At the PBEsol (partly with r2SCAN force constants) + T-matrix and Boltzmann transport level, interstitial Fe in AlSb [F-43m] (neutral, 2 unpaired electrons, 1e20 defects/cm³) (remark: the same calculation in r2SCAN missed its lab check; leaves out scattering by the defect's spin or reorientation) shows a lattice thermal conductivity κL at 300 K with the defect modeled as a massless force-constant perturbation of 28.3 W/m-K.
At the PBEsol (partly with r2SCAN force constants) + T-matrix and Boltzmann transport level, Ag incorporated on the Ga sublattice in indium gallium zinc oxide (ZnInGaO4) [R3m, No. 160] (ordered model, q = 0, defect density 1e20 cm⁻³, orientational average) (remark: the same calculation in r2SCAN missed its lab check; the real, disordered material conducts heat much less well) shows a lattice thermal conductivity (T = 300 K, boundary mean free path Λb = 20 nm) of 4.63 W/m-K, a lattice thermal conductivity (T = 300 K, boundary mean free path Λb = 100 nm) of 7.65 W/m-K and a lattice thermal conductivity (T = 300 K, boundary mean free path Λb = 1000 nm) of 12.7 W/m-K.
At the HSE06 (partly with r2SCAN force constants) + T-matrix and Boltzmann transport level, Cl incorporated on the P sublattice in zinc-blende indium phosphide (uncharged, Cl shifted off its lattice site, akin to an interstitial next to a vacancy, 1E20 defects per cm³) (remark: the same calculation in r2SCAN missed its lab check; rough, as an atom is too loosely held to be harmonic) shows a κL (300 K, defect mass perturbation only) of 71.4 W/m-K and a phonon thermal conductivity at 300 K with defect-induced force-constant changes but no mass difference of 14.1 W/m-K.
According to r2SCAN + T-matrix and Boltzmann transport, P at an interstitial site in cubic boron arsenide (q = +1, without phonon-carrier scattering) (remark: this method missed its lab check on dopants that give free carriers) has a phonon thermal conductivity at 300 K and a defect density of 1 × 10¹⁷ cm⁻³ of 1410 W/m-K, a phononic thermal conductivity at 300 K with 1 × 10¹⁸ defects per cubic centimeter of 1120 W/m-K, a κL at 300 K with 1 × 10¹⁹ defects/cm³ of 425 W/m-K and a lattice thermal conductivity κL (300 K, 1e20 defects/cm³) of 86.7 W/m-K.
At the HSE06 (partly with r2SCAN force constants) + T-matrix and Boltzmann transport level, a substitutional W atom in c-silicon (charge state -1, 1 unpaired electron, free-carrier scattering neglected) (remark: the same calculation in r2SCAN missed its lab check on dopants that give free carriers; leaves out scattering by the defect's spin or reorientation; rough, as it's largely extrapolated to long waves; from a small supercell, whose images affect the defect strongly; the force constants are rough) shows a 300 K lattice thermal conductivity at a defect density of 1E21 cm-3 of 16.7 W/m-K.
According to r2SCAN + T-matrix and Boltzmann transport, Ca incorporated on the C sublattice in 4H-silicon carbide (4H host, Ca at a hexagonal C site (off-site relaxed), charge +3, 1 unpaired electron, without free-carrier scattering, 1e20 defects per cm³, averaged over all directions) (remark: this method missed its lab check on dopants that give free carriers; the defect's scattering is probably a little low; leaves out scattering by the defect's spin or reorientation; may not be converged in the phonon mesh; rough, as its electronic state depends on the k-points) has a lattice thermal conductivity (T = 300 K, boundary mean free path Λb = 20 nm) of 21.2 W/m-K, a lattice thermal conductivity (T = 300 K, boundary mean free path Λb = 100 nm) of 39.9 W/m-K and a lattice thermal conductivity (T = 300 K, boundary mean free path Λb = 1000 nm) of 63.1 W/m-K.
At the r2SCAN + T-matrix and Boltzmann transport level, P at an interstitial site in wurtzite aluminum nitride [P63mc, No. 186] (direction-averaged, q = +5, n_def = 1e20 cm⁻³, carrier-phonon scattering not included) (remark: this method missed its lab check on dopants that give free carriers; the defect's scattering is probably a little low; its structure depends on the supercell's size) shows a lattice thermal conductivity κL at 300 K with the defect modeled as a massless force-constant perturbation of 135 W/m-K.
At the PBEsol (partly with r2SCAN force constants) + T-matrix and Boltzmann transport level, Ni on C's site in C [Fd-3m] (charge +2, no free-carrier scattering) (remark: the same calculation in r2SCAN missed its lab check on dopants that give free carriers; from a small supercell, whose images affect the defect strongly) shows a phonon thermal conductivity at 300 K and a defect density of 1 × 10¹⁷ cm⁻³ of 2290 W/m-K, a phononic thermal conductivity at 300 K with 1 × 10¹⁸ defects per cubic centimeter of 2160 W/m-K, a κL at 300 K with 1 × 10¹⁹ defects/cm³ of 1570 W/m-K and a lattice thermal conductivity κL (300 K, 1e20 defects/cm³) of 604 W/m-K.
At the PBEsol (partly with r2SCAN force constants) + T-matrix and Boltzmann transport level, Sb incorporated on the Ga sublattice in wurtzite gallium nitride (charge state +1, 1 unpaired electron, free-carrier scattering neglected, defect concentration 1×10²⁰ cm⁻³, directionally averaged) (remark: the same calculation in r2SCAN missed its lab check on dopants that give free carriers; leaves out scattering by the defect's spin or reorientation) shows a κL (300 K, defect mass perturbation only) of 155 W/m-K.
At the PBEsol (partly with r2SCAN force constants) + T-matrix and Boltzmann transport level, Si on In's site in wurtzite InN [P63mc] (charge +1, no free-carrier scattering, averaged over directions) (remark: the same calculation in r2SCAN missed its lab check on dopants that give free carriers; the defect's scattering is probably a little low; the host's gap nearly or wholly closes in this functional) shows a phonon thermal conductivity at 300 K and a defect density of 1 × 10¹⁷ cm⁻³ of 112 W/m-K, a phononic thermal conductivity at 300 K with 1 × 10¹⁸ defects per cubic centimeter of 110 W/m-K, a κL at 300 K with 1 × 10¹⁹ defects/cm³ of 96.1 W/m-K, a lattice thermal conductivity κL (300 K, 1e20 defects/cm³) of 58.4 W/m-K and a 300 K lattice thermal conductivity at a defect density of 1E21 cm-3 of 22.0 W/m-K.
At the r2SCAN + T-matrix and Boltzmann transport level, O incorporated on the Ge sublattice in zinc-blende Ge0.5Si0.5 [F-43m, No. 216] (ordered model, defect charge -1, 1 unpaired electron, O moved off site as if an interstitial adjacent to a vacancy, carriers not scattering phonons, 1·10²⁰ defects/cm³) (remark: this method missed its lab check on dopants that give free carriers; leaves out scattering by the defect's spin or reorientation; the real, disordered material conducts heat much less well) shows a κL (300 K, defect mass perturbation only) of 86.3 W/m-K and a phonon thermal conductivity at 300 K with defect-induced force-constant changes but no mass difference of 31.4 W/m-K.
According to HSE06 (partly with r2SCAN force constants) + T-matrix and Boltzmann transport, As incorporated on the Zn sublattice in zinc-blende ZnSe [F-43m, No. 216] (N_defect = 1e20 cm^-3, charge state +1, free-carrier scattering omitted) (remark: the same calculation in r2SCAN missed its lab check on dopants that give free carriers; the defect's scattering is probably a little low; from a small supercell, whose images affect the defect strongly) has a phonon thermal conductivity at 300 K with defect-induced force-constant changes but no mass difference of 9.95 W/m-K.
According to HSE06 (partly with r2SCAN force constants) + T-matrix and Boltzmann transport, interstitial Mn in zinc-blende GaAs [F-43m] (charge +2, 5 unpaired electrons, no free-carrier scattering, 1e20 defects/cm³) (remark: the same calculation in r2SCAN missed its lab check on dopants that give free carriers; the defect's scattering is probably a little low; leaves out scattering by the defect's spin or reorientation) has a lattice thermal conductivity (T = 300 K, boundary mean free path Λb = 20 nm) of 5.78 W/m-K, a lattice thermal conductivity (T = 300 K, boundary mean free path Λb = 100 nm) of 11.7 W/m-K and a lattice thermal conductivity (T = 300 K, boundary mean free path Λb = 1000 nm) of 21.7 W/m-K.
At the HSE06 (partly with r2SCAN force constants) + T-matrix and Boltzmann transport level, Mn incorporated on the Ga sublattice in beta-gallium oxide (octahedrally coordinated Ga site, +1 charge state, spin with 3 unpaired electrons, without carrier scattering, 1e20 cm⁻³ defects, averaged over crystal directions) (remark: the same calculation in r2SCAN missed its lab check on dopants that give free carriers; leaves out scattering by the defect's spin or reorientation) shows a κL (300 K, defect mass perturbation only) of 16.2 W/m-K.
According to HSE06 (partly with r2SCAN force constants) + T-matrix and Boltzmann transport, Ba incorporated on the Zn sublattice in wurtzite zinc oxide (direction-averaged, at a neutral defect density of 1e20 cm^-3) (remark: the same calculation in r2SCAN missed its lab check; may not be converged in the phonon mesh) has a lattice thermal conductivity (T = 300 K, boundary mean free path Λb = 20 nm) of 8.89 W/m-K, a lattice thermal conductivity (T = 300 K, boundary mean free path Λb = 100 nm) of 14.9 W/m-K and a lattice thermal conductivity (T = 300 K, boundary mean free path Λb = 1000 nm) of 20.7 W/m-K.
At the r2SCAN + T-matrix and Boltzmann transport level, interstitial Fe in monoclinic ZrO2 [P21/c] (charge +3, 3 unpaired electrons, no free-carrier scattering, 1e20 defects/cm³, axes a < b < c) (remark: this method missed its lab check on dopants that give free carriers; the defect's scattering is probably a little low; leaves out scattering by the defect's spin or reorientation; the host's anharmonic force constants fit less well than usual) shows a lattice contribution to the thermal conductivity parallel to a at 300 K of 8.65 W/m-K, a lattice thermal conductivity along the b axis at 300 K of 9.84 W/m-K and a lattice thermal conductivity κL along c* at 300 K of 7.68 W/m-K.
At the HSE06 (partly with r2SCAN force constants) + T-matrix and Boltzmann transport level, La on Al's site in zinc-blende AlP [F-43m] (neutral, 1e20 defects/cm³) (remark: the same calculation in r2SCAN missed its lab check; from a small supercell, whose images affect the defect strongly) shows a κL (300 K, defect mass perturbation only) of 43.8 W/m-K and a phonon thermal conductivity at 300 K with defect-induced force-constant changes but no mass difference of 43.2 W/m-K.
At the HSE06 (partly with r2SCAN force constants) + T-matrix and Boltzmann transport level, the O vacancy in argutite (germanium dioxide) (neutral defects at 1e20 cm⁻³) (remark: the same calculation in r2SCAN missed its lab check; a lower structure may have been missed; this charge state may not be the stable one) shows a κL (⊥ c, 300 K) of 30.4 W/m-K and a lattice contribution to the thermal conductivity in the c direction at 300 K of 50.5 W/m-K.
According to r2SCAN + T-matrix and Boltzmann transport, As incorporated on the N sublattice in beta-silicon nitride (6h N site, q = -2, As off-site, no free-carrier scattering, 1×10²⁰ cm⁻³) (remark: this method missed its lab check on dopants that give free carriers; the defect's scattering is probably a little low; may not be converged in the phonon mesh; this method makes the pure crystal's conductivity far too high) has a κL (⊥ c, 300 K) of 52.9 W/m-K and a lattice contribution to the thermal conductivity in the c direction at 300 K of 81.5 W/m-K.
According to r2SCAN + T-matrix and Boltzmann transport, a substitutional Er atom in diamond-cubic germanium [Fd-3m, No. 227] (charge state +1, off-center Er, free-carrier scattering neglected, defect concentration 1×10²⁰ cm⁻³) (remark: this method missed its lab check on dopants that give free carriers; rough, as its electronic state depends on the k-points; sensitive to a small gap between the defect's levels; its structure depends on the supercell's size) has a κL (300 K, defect mass perturbation only) of 43.6 W/m-K and a phonon thermal conductivity at 300 K with defect-induced force-constant changes but no mass difference of 26.3 W/m-K.